{"compound": "MgZnHfTiN₄", "space_group": "#10", "method": "DFT (PBEsol)", "remark": "doubtful: the cell and its end members may not have kept one structure", "ΔH_mix relative to Mg₂HfTiN₄ (P2/m) and Zn₂HfTiN₄ (P2/m) [meV atom⁻¹]": -8.905}
{"compound": "BaPdGeSi₂", "space_group": "#107", "method": "DFT (PBEsol)", "average volume per atom [Å³ per atom]": 20}
{"compound": "ScRhCd₄", "space_group": "#216", "method": "DFT (PBEsol)", "compression modulus [GPa]": 102}
{"compound": "MnRuPdAl", "space_group": "F-43m", "method": "DFT (PBEsol)", "remark": "not the ground state", "minimum optical phonon frequency ω_min at the Γ point (imaginary modes negative) [cm-1]": 188.1}
{"compound": "ordered Ta₀.₅Nb₀.₅W₅", "space_group": "#2", "method": "DFT (PBEsol)", "remark": "without LO-TO splitting", "highest optical phonon frequency at Γ [cm-1]": 253}
{"compound": "ZnHg₄SSeTe₃", "space_group": "#8", "method": "MACE-MPA-0 (machine-learned potential)", "minimum optical phonon frequency ω_min at the Γ point (imaginary modes negative) [cm-1]": 21.77}
{"compound": "BeZn4Se3Te2", "space_group": "Imm2", "system": "-1.5% uniaxial strain along [010], other dimensions held", "method": "r2SCAN meta-GGA", "strain energy [meV atom⁻¹]": 1.866, "uniaxial stress (+ tensile, − compressive) [GPa]": -1.699}
{"compound": "ZrPb₂S₅Se", "space_group": "#156", "method": "vdW-DF3-opt2", "formation energy per atom [eV/atom]": -0.6}
{"compound": "In₂SbGaAlAs₅", "space_group": "#8", "system": "+4.5% uniaxial strain along [001]", "method": "SevenNet-0 (machine-learned potential)", "strain energy [meV atom⁻¹]": 6.347, "uniaxial stress (+ tensile, − compressive) [GPa]": 1.647}
{"compound": "Zr₂TiSiO₈", "space_group": "#21", "method": "HLE17", "remark": "doubtful", "harmonic average of the effective mass of holes over crystal directions [m0]": 3.261}
{"compound": "calcium titanate-type MgAl₂O₄", "system": "-0.5% uniaxial strain along [001]", "method": "HSE06 hybrid DFT", "computed minimum direct band gap [eV]": 7.169}
{"compound": "Al2PAs", "space_group": "P-4m2", "system": "-2% biaxial strain in the (110) plane", "method": "r²SCAN0", "computed energy band gap [eV]": 2.8}
{"compound": "PdNiP", "space_group": "P-62m", "method": "rVV10", "average volume per atom [Å³ per atom]": 13}
{"compound": "ordered Ta₀.₅Nb₀.₅Au₄", "space_group": "#65", "method": "HSE06 hybrid DFT", "average volume per atom [Å³ per atom]": 17}
{"compound": "In₃Ga₂P₄Sb", "space_group": "#8", "system": "+0.75% shear strain between [100] and [010]", "method": "HSE06 hybrid DFT", "remark": "without LO-TO splitting", "highest optical phonon frequency at Γ [cm-1]": 360}
{"compound": "HfSeH2", "space_group": "R3m", "method": "BLYP", "remark": "doubtful", "effective mass of electrons [m0]": 0.36}